## Mo3 S2 Se6 Ti1 [Cm], arsenic on the sulfur site (As_S) (next to 3 Mo), 1-in-4 replacement
DFT (LDA) results
DOS within ~0.4 eV of E_F: 0.471 states/eV per atom

## Al1 Ir4, (100) thin film, thickness ≈ 9 Å, indexed as {310} in the underlying cubic cell, Pt substituted for the outermost Ir
vdW-DF results
work function φ: 4.78 eV

## Al3N2P [I-4m2], neutral Al vacancy (next to 4 N), 54-atom cell, from the pure elements
BLYP+D3(BJ) results
remark: doubtful: it includes the strain energy of another functional's geometry
formation energy E_f: 5.63 eV

## Ga2 In2 S3 Se1 [R3m], neutral interstitial oxygen atom (O_i), 32-atom supercell, elemental reference states
rVV10 results
formation energy E_f: -0.35 eV

## Rh1 Ta3 [Pm-3n]
PET-OMat-S (machine-learned potential) results
cell volume per atom: 17.2 A^3/atom

## chalcopyrite-type silver iron sulfide, neutral sulfur-on-silver antisite (S_Ag), supercell of 40 atoms
DFT-r2SCAN results
mean radial displacement of the defect's first coordination shell (positive outward): 0.144 Å
largest host-atom relaxation distance: 0.658 Å

## Ba1 Rh2 Si2 [P21/c], cobalt on the rhodium site (Co_Rh) (site 2 of 2), 6.25% Co doping
DFT-PBEsol results
DOS within ~0.4 eV of E_F: 0.346 states/eV per atom

## MgZrCo2 [Fm-3m], (110) surface, 8.6 Å film
DFT (LDA) results
work function φ: 4.31 eV

## Br3 Cl1 H2 Sc2 [P3m1], neutral hydrogen-site vacancy (V_H) (site 2 of 2), supercell of 32 atoms
DD-r2SCANH results
computed largest eigenvalue gap in the neighborhood of the Fermi level: 2.217 eV
computed energy gap between occupied and unoccupied states: 1.776 eV
net magnetic moment of the simulation cell (spin only): 1 Bohr magnetons
largest atomic spin magnetic moment: 0.140 Bohr magnetons

## Cu1 P2 Si1 [I-42d]
r2SCAN+D3(BJ) results
DOS within ~0.4 eV of E_F: 0.472 states/eV per atom

## In1 Pd2(110) slab [C2/m], d_slab = 7.4 Å
DFT-HSE06 results
computed bandgap: 0.00 eV

## Mg1 N1 Zr6 [P-1], niobium on the zirconium site (Nb_Zr) (14-fold site), 1-in-18 replacement
DFT-HSE06 results
ΔE_sub: 0.59 eV